First-principles data

a free-standing (101) film of 6 cation layers cut from polar orthorhombic (Pmn21) HfO2 (indexed on a 3.4 × 5.1 × 3.8 Å cell, bare, faces named by its polarization as cut) was studied in r2SCAN+rVV10 (remark: not checked against measurements; the film left that phase as it relaxed, and what it became depends on the search), where its excess stress per surface in the direction of the 5.09 Å cell edge (positive values tensile) equals 1.71 N/m, its half the slab's total excess 2D stress perpendicular to the 5.09 Å lattice vector (tensile positive) equals 3.70 N/m and its absolute in-plane excess shear stress per surface parallel to the 5.09 Å cell edge equals 5.75 N/m.